DFT results

Within HISS, a (010) slab of SnZrSr₂O₆ (P2₁/c, monoclinic) (8.7 Å film) is found to have an electron affinity χ of 2.55 eV.